Calculated properties

6-cation-layer (100) free-standing slab of AlN in the body-centred tetragonal (P42/mnm) phase, indexed on a 5.3 × 5.3 × 3.1 Å cell, 2×1 cell, with 2 HF taken up on each face per 33 Å² cell | r2SCAN+rVV10 (remark: not checked against measurements) | tensile surface stress along the 6.19 Å in-plane lattice vector (compression negative): 0.30 N/m | surface stress component perpendicular to the 6.19 Å axis (positive in tension): 2.20 N/m | abs. shear surface stress (along the 6.19 Å cell axis): 0.00 N/m